{"formula": "(110) Sc2Si9B36C surface", "sg": "Cm", "case": "B termination above Sc", "xc": "r²SCAN", "work function [eV]": 4.5}
{"formula": "(20-1) Ti7P4 surface", "sg": "C2/m", "case": "P termination above Ti", "xc": "r²SCAN", "work function [eV]": 3.6}
{"formula": "(001) CdIn2SnAs4 surface", "sg": "I-42m", "case": "2 As termination above 2 In", "xc": "r2SCAN+rVV10", "work function [eV]": 5.0}
{"formula": "(101) Mn3Co4Ga surface", "sg": "I4/mmm", "case": "half a plane of Co termination above Ga", "xc": "r²SCAN", "work function [eV]": 4.6}
{"formula": "(110) perovskite Ti3AlC surface", "case": "2 Ti termination above TiAlC", "xc": "r²SCAN", "work function [eV]": 3.2}
{"formula": "(110) L21 ScPd2Al surface", "case": "ScPd2Al termination above ScPd2Al", "xc": "r²SCAN", "work function [eV]": 4.0}
{"formula": "(001) TiCrAl6 surface", "sg": "P4/mmm", "case": "CrAl termination above 2 Al", "xc": "r²SCAN", "work function [eV]": 4.2}
{"formula": "(111) Zr3Au2Al surface", "sg": "Fd-3m", "case": "Au termination above 3 Zr", "xc": "r²SCAN", "work function [eV]": 4.2}
{"formula": "(100) CoNiSi4 surface", "sg": "P4/mmm", "case": "half a plane of NiSi2 termination above CoSi2", "xc": "r²SCAN", "work function [eV]": 5.0}
{"formula": "(001) CsUZrTe5 surface", "sg": "Pmma", "case": "U termination above 4 Te", "xc": "r2SCAN+rVV10", "work function [eV]": 4.4}
{"formula": "(11-20) YMo6Se8 surface", "sg": "R-3", "case": "half a plane of Se termination above half a plane of Se and Mo", "xc": "r²SCAN", "work function [eV]": 5.2}
{"formula": "(100) Co3S4 surface", "sg": "Fd-3m", "case": "Co termination above 2 S", "xc": "r²SCAN", "work function [eV]": 5.3}
{"formula": "(311) cubic Laves phase HfMo2 surface", "case": "Mo termination above Hf", "xc": "r²SCAN", "work function [eV]": 3.9}
{"formula": "(101) NbReSi surface", "sg": "Ima2", "case": "ReSi termination above NbRe", "xc": "r²SCAN", "work function [eV]": 4.7}
{"formula": "(113) Mo3Cr2MnB4 surface", "sg": "Amm2", "case": "half a plane of Cr termination above MoB", "xc": "r²SCAN", "work function [eV]": 4.3}
{"formula": "Y8Si3AsTe4", "sg": "R-3m", "case": "(01-12) surface, ending in 2 Y over SiAsTe2", "xc": "r2SCAN+rVV10", "work function [eV]": 3.5}